Computed values

Al₂B₂NP₃ (space group P3m1, No. 156), -1% strain applied along the [11-20] axis | PET-OMat-S (machine-learned potential) | energy difference ΔE with respect to the unstrained lattice 0.904 meV atom⁻¹ | uniaxial stress (tension positive) -2.133 GPa
Zr3GeO8 (space group I-42m), +1.2% shear strain between [001] and [110] | DFT (r2SCAN) | energy difference ΔE with respect to the unstrained lattice 0.152 meV atom⁻¹ | shear stress 0.362 GPa
B2 MnNi (space group Pm-3m, No. 221), +2% [001] uniaxial strain, lateral dimensions fixed | PET-OMat-S (machine-learned potential) | energy difference ΔE with respect to the unstrained lattice 2.674 meV atom⁻¹ | uniaxial stress (tension positive) 3.367 GPa
L12 TiPt3 (space group Pm-3m), -1% uniaxial strain along [110] | PBEsol+D3(BJ) | energy difference ΔE with respect to the unstrained lattice 1.764 meV atom⁻¹ | uniaxial stress (tension positive) -4.028 GPa
Al₂C₃Ti₅ MAX phase, ε_biax = -1% in the (11-20) plane | SevenNet-l3i5 (machine-learned potential) | energy difference ΔE with respect to the unstrained lattice 2.445 meV atom⁻¹ | avg. in-plane stress (+ = tension) -2.975 GPa
AlN₃Ti₄ (space group P6₃/mmc, No. 194), shear strain of +5.4% between the [1-100] and [11-20] directions | DFT (r2SCAN) | energy difference ΔE with respect to the unstrained lattice 15.93 meV atom⁻¹ | shear stress 8.598 GPa
AlPd₂Pt (space group Fmmm, No. 69), +2% [100] uniaxial strain, lateral dimensions fixed | MACE-MPA-0 (machine-learned potential) | energy difference ΔE with respect to the unstrained lattice 3.378 meV atom⁻¹ | uniaxial stress (tension positive) 3.511 GPa
hafnium silicate (space group I4₁/amd, No. 141), +0.5% strain applied along the [001] axis | MACE-MPA-0 (machine-learned potential) | energy difference ΔE with respect to the unstrained lattice 0.346 meV atom⁻¹ | uniaxial stress (tension positive) 2.014 GPa
chromium nitride (space group I4/mmm, No. 139), ε_biax = +1% in the (110) plane | PET-OMat-S (machine-learned potential) | energy difference ΔE with respect to the unstrained lattice 2.030 meV atom⁻¹ | avg. in-plane stress (+ = tension) 3.328 GPa
hexalithium uranate (space group R-3m, No. 166), ε_biax = +3% in the (0001) plane, all other strains zero | r²SCAN+D4 | energy difference ΔE with respect to the unstrained lattice 12.87 meV atom⁻¹ | avg. in-plane stress (+ = tension) 5.716 GPa
hexagonal delafossite CuO₂Sc, +1.5% [0001] uniaxial strain, lateral dimensions fixed | DFT (PBEsol) | energy difference ΔE with respect to the unstrained lattice 3.133 meV atom⁻¹ | uniaxial stress (tension positive) 5.654 GPa
Ca3WO6 (space group P21/c), +1% biaxial strain in the (100) plane | SevenNet-0 (machine-learned potential) | energy difference ΔE with respect to the unstrained lattice 1.679 meV atom⁻¹ | avg. in-plane stress (+ = tension) 2.003 GPa